DFT results

Q: What does HSE give for Sn2PtSeS5 (space group Cm) (remark: doubtful: it includes the strain energy of another functional's geometry)?
A: The excess enthalpy over a mechanical mixture of P-31m Sn2PtSe6 and P-31m Sn2PtS6 is 2.675 meV per atom.